Calculated properties

According to r²SCAN, C on Si's site next to O on N's site in β-Si3N4 (P63/m) (charge -1, C1 symmetry, atom: the defect's O, with 2 Si as neighbours) has a Si–O–Si bond angle of 136 deg. According to r²SCAN, C on Si's site next to interstitial O in diamond cubic Si (Fd-3m) (charge 0, Cs symmetry, atom: the defect's O, with 2 Si as neighbours) has a Si–O–Si bond angle of 161 deg.